{"formula": "SrBi2HfS4O2", "sg": "P1", "xc": "PBEsol", "E_f [eV atom⁻¹]": -1.5}
{"formula": "FeBi₂", "sg": "I4/mcm", "case": "tin dopant on a bismuth site, substitution level 1/16", "xc": "r²SCAN", "remark": "doubtful", "net spin magnetic moment per cell [μ_B]": 20.97}